First-principles data

Within PBEsol, La$_{4}$RuAu$_{3}$ (Pmm2, no. 25) is found to have a bulk modulus B$_{0}$ of 75 GPa.
In$_{6}$AlGaAs$_{2}$Sb$_{6}$ (Cm, no. 8) was studied in PET-MAD-S 1.6 (machine-learned potential), where its bulk modulus B$_{0}$ equals 47 GPa.
Ga$_{4}$Se$_{3}$S (Cm, no. 8) was studied in HSE06+D3(BJ), where its bulk modulus B$_{0}$ equals 38 GPa.
Pt$_{3}$PdCo$_{2}$Si$_{6}$ (Pmm2, no. 25) was studied in r2SCAN, where its bulk modulus B$_{0}$ equals 194 GPa.
NbIr$_{2}$Rh (P4/mmm, no. 123) was studied in HSE06, where its bulk modulus B$_{0}$ equals 334 GPa.
Nb$_{6}$Zr$_{2}$VCr$_{3}$ (Cmmm, no. 65) was studied in PBEsol, where its bulk modulus B$_{0}$ equals 166 GPa.
Within PET-MAD-S 1.6 (machine-learned potential), Hf$_{4}$Ti$_{8}$BiSb$_{3}$ (Cm, no. 8) is found to have a bulk modulus B$_{0}$ of 105 GPa.
Within PBEsol, TiVN2 (P4/mmm) is found to have a bulk modulus B$_{0}$ of 320 GPa.
Mg3RuPd2In3 (P-62m) was studied in PET-OMat-S (machine-learned potential), where its bulk modulus B$_{0}$ equals 74 GPa.
Ca2Al3Se6 (C2/m) was studied in PBEsol, where its bulk modulus B$_{0}$ equals 54 GPa.
Within PET-OMat-S (machine-learned potential), Mg$_{2}$Rh$_{2}$Si (P4/mbm, no. 127) is found to have a bulk modulus B$_{0}$ of 116 GPa.
Ag3AuHg4S4 (P-1) was studied in r2SCAN, where its bulk modulus B$_{0}$ equals 28 GPa.
SrMgAu$_{5}$ (I$\bar{4}$m2, no. 119) was studied in PBEsol, where its bulk modulus B$_{0}$ equals 101 GPa.
Within PBEsol, Ti$_{3}$Pt$_{2}$NiGe$_{3}$ (P3m1, no. 156) is found to have a bulk modulus B$_{0}$ of 163 GPa.
Within HSE06+D3(BJ), AtCl$_{3}$ (Cmc2$_{1}$, no. 36) (remark: doubtful: it relaxed to a cell whose proportions differ from the given one's by over 8%) is found to have a bulk modulus B$_{0}$ of 13 GPa.
Within PET-OMat-S+D3(BJ) (machine-learned potential), As$_{4}$Se$_{3}$SBr$_{4}$ (Cm, no. 8) is found to have a bulk modulus B$_{0}$ of 22 GPa.
Within MACE-MPA-0 (machine-learned potential), La$_{4}$Al$_{3}$FeC$_{4}$N$_{4}$ (I$\bar{4}$2m, no. 121) is found to have a bulk modulus B$_{0}$ of 123 GPa.
Within PBEsol, MgSc2B6 (P6/mmm) is found to have a bulk modulus B$_{0}$ of 184 GPa.
CsRbAg$_{6}$Te$_{4}$ (C2/m, no. 12) was studied in HISS, where its bulk modulus B$_{0}$ equals 9 GPa.
Within PBEsol, PtAuAg$_{2}$ (C2/m, no. 12) is found to have a bulk modulus B$_{0}$ of 171 GPa.
Within PBEsol, MgY$_{3}$Ir$_{2}$ (P4/mmm, no. 123) is found to have a bulk modulus B$_{0}$ of 77 GPa.
CaLa$_{2}$Pd (Pnma, no. 62) was studied in PBEsol, where its bulk modulus B$_{0}$ equals 36 GPa.
Within PBEsol, Hg$_{2}$NbF$_{6}$ (P$\bar{3}$1m, no. 162) is found to have a bulk modulus B$_{0}$ of 30 GPa.
IrCoCu2Al6 (P3m1) was studied in PBEsol, where its bulk modulus B$_{0}$ equals 137 GPa.
ScCuSe$_{2}$ (P$\bar{3}$m1, no. 164) was studied in PBEsol, where its bulk modulus B$_{0}$ equals 87 GPa.
TaPt$_{4}$Zn$_{3}$ (P4/mmm, no. 123) was studied in HSE06, where its bulk modulus B$_{0}$ equals 200 GPa.
Sc$_{3}$Sn (Pm$\bar{3}$m, no. 221) was studied in r2SCAN, where its bulk modulus B$_{0}$ equals 67 GPa.
Within SevenNet-0 (machine-learned potential), Nb3Ni (Pm-3n) is found to have a bulk modulus B$_{0}$ of 181 GPa.
Within EAM (force field), Fe$_{6}$Co$_{2}$Pd$_{3}$Ni (P4mm, no. 99) (remark: doubtful: it relaxed to a cell whose proportions differ from the given one's by over 8%) is found to have a bulk modulus B$_{0}$ of 142 GPa.
LaInAl (Pnma, no. 62) was studied in SevenNet-0 (machine-learned potential), where its bulk modulus B$_{0}$ equals 55 GPa.
Within PBEsol, Ba2Pd6GaAl (R-3) is found to have a bulk modulus B$_{0}$ of 78 GPa.
Within HSE06, Ba$_{4}$Se$_{3}$Te (I4/mmm, no. 139) is found to have a bulk modulus B$_{0}$ of 36 GPa.